DFT results

amorphous InGaZnO<sub>4</sub> with a low mass density of 4.75 g cm⁻³, O atom (bonded to 2 In and 1 Ga; 3.94 Å from the defect) at an O vacancy (charge +2; the missing O was bonded to 2 In and 1 Ga; nearest metals Ga at 1.7 Å, In at 2.5 Å, In at 2.7 Å, Zn at 3.1 Å and In at 3.4 Å); DFT-r2SCAN (remark: not checked against measurements; a learned potential made the glass; without the cell's charged background, about 0.2 eV higher per unit of positive charge; with the core hole its sign may differ); initial-state O 1s binding-energy shift (relative to its element's mean in the defect-free film) 0.29 eV; initial-state O 1s binding-energy shift (relative to the same atom without the defect) -0.14 eV